Computed values

Q: What does r2SCAN+rVV10 give for an N atom (in H8NSi3; bonded to 3 Si) of reacted trisilylamine (split into FH8NSi3 (with F from the slab, with no bond to the surface) and H (on Si)) on fluorine-passivated Si(100)-2×1 surface with a single F on every dimer atom (coverage 0.85 per nm²) (remark: other products may be lower)?
A: The minimum N–Si bond length is 1.71 Å, the largest bonded N–Si distance is 1.75 Å and the height relative to the topmost heavy atom of the surface before adsorption is 2.0 Å.